Computed values

Task: estimate the r2SCAN result for CuO (copper(II) oxide) (P6$_3$mc) (remark: doubtful: it includes the strain energy of another functional's geometry).
Answer: total energy with respect to the I4/mmm structure 62.50 meV per atom

Q: What does MACE-MPA-0 (machine-learned potential) give for CsAgO (cesium silver oxide) (I4/mmm) (initial structure: I-4m2)?
A: The total energy with respect to the I4/mmm structure is 0.00 meV per atom.

Q: What does BKS (force field) give for high quartz (silicon dioxide)?
A: The total energy with respect to the I4/mmm structure is -100.0 meV per atom.

Q: What does PET-OMAD-S (machine-learned potential) give for WN (tungsten mononitride) (C2/m) (remark: doubtful)?
A: The total energy with respect to the I4/mmm structure is 0.09 meV per atom.

Q: What does PET-OMat-S (machine-learned potential) give for V$_2$Se$_5$ (vanadium selenide) (Cmmm)?
A: The total energy with respect to the I4/mmm structure is -80.49 meV per atom.

Task: estimate the r2SCAN+rVV10 result for Nb2O5 (Pmmn).
Answer: total energy with respect to the I4/mmm structure -189.3 meV per atom

Task: estimate the LDA result for HgI (mercury(I) iodide) (Fm-3m) (remark: doubtful: it includes the strain energy of another functional's geometry).
Answer: total energy with respect to the I4/mmm structure 146.9 meV per atom

Task: estimate the PBEsol result for 2-MnP4 (P-1).
Answer: total energy with respect to the I4/mmm structure -571.2 meV per atom

Q: What does PW91 give for hcp copper (P6$_3$/mmc) (remark: doubtful: it includes the strain energy of another functional's geometry)?
A: The total energy with respect to the I4/mmm structure is -30.14 meV per atom.

Task: estimate the PBE result for Co (cobalt metal) (Cmcm) (remark: doubtful: it includes the strain energy of another functional's geometry).
Answer: total energy with respect to the I4/mmm structure 175.4 meV per atom

Task: estimate the rev-vdW-DF2 result for H (P63/mmc).
Answer: total energy with respect to the I4/mmm structure 0.90 meV per atom

Task: estimate the PET-OMat-S (machine-learned potential) result for V$_2$S$_5$ (divanadium pentasulfide) (Cmmm).
Answer: total energy with respect to the I4/mmm structure -72.79 meV per atom